Simulation summary

LaCu6As2 (P4/mmm) by r²SCAN -> enthalpy of formation -0.39 eV atom⁻¹
CaAgGe (P63/mmc) by PET-OMat-S (machine-learned potential) -> enthalpy of formation -0.43 eV atom⁻¹
monoclinic ordered In$_{0.5}$Ga$_{0.5}$As$_{0.75}$Sb$_{0.25}$ (#8) by GGA-PBEsol -> enthalpy of formation -0.15 eV atom⁻¹
monoclinic V$_2$La$_2$Si$_3$ (#12) by r²SCAN -> enthalpy of formation -0.34 eV atom⁻¹